DFT results

| crystal | system | functional | remark | energy change on splitting the molecule into two hydroxyl groups [eV] |
|---|---|---|---|---|
| H2O/2OH defect from one additional water molecule in reduced-density a-InGaZnO4 (5.53 g/cm³) | at a site beside a void where it rests at charge 0 as two hydroxyls, with O bonded to Ga at 1.87 Å, Zn at 1.94 Å, and O bonded to Zn at 2.02 Å, Zn at 2.02 Å, In at 2.42 Å | HSE06 | a learned potential made the glass; not checked against measurements, and a related check on crystals missed; one site in one model | -0.01 |